r²SCAN run on MgPd2Al2 [P4/mbm] finished: interband imaginary permittivity ε″ at 3 eV = 11, interband imaginary permittivity ε″ at 5 eV = 5.7
r²SCAN run on La2Cu [I4/mmm] finished: interband imaginary permittivity ε″ at 0.5 eV = 36, interband imaginary permittivity ε″ at 0.75 eV = 45, interband imaginary permittivity ε″ at 1 eV = 37, interband imaginary permittivity ε″ at 1.25 eV = 32, interband imaginary permittivity ε″ at 1.5 eV = 30, interband imaginary permittivity ε″ at 2 eV = 20